DFT results

| crystal | symmetry | system | functional | remark | result |
|---|---|---|---|---|---|
| La-Pd-In compound LaPdIn2 | Cmcm, #63 | (010) facet | the study of adsorption in HSE06+D4 (starting from r²SCAN's structures) | - | H adsorption energy (HSE06+D4) -0.36 eV; S adsorption energy (HSE06+D4) -2.38 eV; ΔE_H* − ΔE_S* at the HSE06-D4 level 2.02 eV |
| CaMo5O8 | P21/c | (011) surface | the study of adsorption in HSE06+D4 (starting from r²SCAN's structures) | - | H adsorption energy (HSE06+D4) -0.71 eV |
| bismuth molybdenum oxide Bi6MoO12 | R-3, #148 | (11-20) facet | the study of adsorption in HSE06+D4 (starting from r²SCAN's structures) | - | H adsorption energy (HSE06+D4) -0.45 eV |
| SmNiSb2 | P4/nmm | (001) surface | the study of adsorption in HSE06+D4 (starting from r²SCAN's structures) | on one of two sides that nearly tie | H adsorption energy (HSE06+D4) -0.18 eV; ΔE_H* − ΔE_Cl* at the HSE06-D4 level 2.34 eV |
| bismuth triazide (Bi(N3)3) | P-1, #2 | (010) facet | the study of adsorption in HSE06+D4 (starting from r²SCAN+rVV10's structures) | - | H adsorption energy (HSE06+D4) 0.55 eV |
| Zr5BN4 | R-3m, #166 | (10-110) facet | the study of adsorption in HSE06+D4 (starting from r²SCAN's structures) | - | H adsorption energy (HSE06+D4) -0.82 eV |
| strontium ruthenium boride SrRu2B2 | Fddd, #70 | (111) facet | the study of adsorption in HSE06+D4 (starting from r²SCAN's structures) | - | H adsorption energy (HSE06+D4) -1.032 eV |
| LiCu3 | I4/mmm | (112) surface | the study of adsorption in HSE06+D4 (starting from r²SCAN's structures) | - | H adsorption energy (HSE06+D4) -0.59 eV; S adsorption energy (HSE06+D4) -1.92 eV; ΔE_H* − ΔE_S* at the HSE06-D4 level 1.33 eV |